DFT results

We ran PET-OMat-S (machine-learned potential) on LuCoC2 in #38 (+0.75% shear, axes [001] and [010]) (remark: without LO-TO splitting) and found that its highest phonon wavenumber at q = 0 (without LO–TO splitting) is 1329 1/cm.
We ran PBEsol on alpha-rhombohedral boron (+2.4% biaxial strain parallel to (0001), zero out-of-plane strain) (remark: without LO-TO splitting) and found that its highest phonon wavenumber at q = 0 (without LO–TO splitting) is 1143 1/cm.